Simulation summary

Calculations on pyrochlore Y2Ge2O7 in Fd-3m with r2SCAN yield an ω_max of 777 cm^-1, a ⟨ωph⟩ of 388 cm^-1, an equivalent Debye temperature for the first phonon frequency moment of 743 K, a largest gap in the phonon spectrum of 0 cm^-1, an E_ZPE of 72.1 meV/atom and a heat capacity per unit mass at constant volume and 298 K of 0.465 J g⁻¹ K⁻¹.
Calculations on Bi4VTe7 in P-3m1 (at 300 K) with r²SCAN+rVV10 yield a phonon frequency below which 50% of the heat is carried of 27 cm^-1 and a phonon frequency below which 90% of the heat is carried of 80 cm^-1.
With r²SCAN + SOC, we obtain for electron transport in In2S5 in Cc a Seebeck coefficient at 900 K and a carrier concentration of 1e+18 cm⁻³ of -509 uV/K, a Seebeck coefficient at 900 K and a carrier concentration of 1e+19 cm⁻³ of -314 uV/K and a Seebeck coefficient at 900 K and a carrier concentration of 1e+20 cm⁻³ of -142 uV/K.
Calculations on RbRuF6 in R-3m with HSE06 yield a high-frequency dielectric constant of 2.28, an optical index n of 1.51, a birefringence δ of 0.028, a sub-bandgap reflectance of 0.041 and an electronic part of the polarisability (αel) of 9.25 Å³ per formula unit.